compound & space group & method & result \\
\hline
trigonal Al1 K1 O8 S2 & #147 & r2SCAN meta-GGA & total (electronic + ionic) dielectric constant 6 \\
PaH2 & Fm-3m & r2SCAN meta-GGA & density 10.19 g/cm3; energy above the lowest-energy combination of other phases 69 meV atom⁻¹; cohesive energy per atom 3.95 eV per atom; electronic DOS g(E$_F$) 0.32 per eV per atom \\